Computed values

| compound | case | functional | remark | relative energy with respect to the bulk rutile phase (P42/mnm) [meV per cation] | bulk transformation energy from rutile (P42/mnm) to the polymorph from which the slab was cut [meV per cation] |
|---|---|---|---|---|---|
| freestanding (210) film of orthorhombic TiO₂ (brookite, space group Pbca) with a thickness of 3 cation layers | bare slab, Miller indices for a 9.2 × 5.4 × 5.1 Å cell | r2SCAN+rVV10 | not checked against measurements; these methods wrongly put other TiO2 phases below rutile | 391.2 | -15.8 |